First-principles data

V2AlC (vanadium aluminum carbide) [P6_3/mmc, No. 194], point defect Ca_V / r²SCAN / Ca site moment, m(Ca): 0 μB / defect relaxation volume: 13.9 Å³ / minimum Ca-C distance: 2.29 Å / minimum Ca-Al distance: 2.72 Å / minimum Ca-V distance: 2.95 Å